First-principles data

We ran DFT-r2SCAN on ordered Cd0.5Hg0.25Zn0.25Se0.25Te0.75 (space group Pmm2) and found that its wavenumber of the lowest-lying optical phonon at the Brillouin zone centre (negative if imaginary) is 19.49 cm-1.
When GaFe2La (space group P63/mmc) is calculated with PET-OMat-S (machine-learned potential) (remark: without LO-TO splitting), the top zone-centre optical mode is 278 cm-1.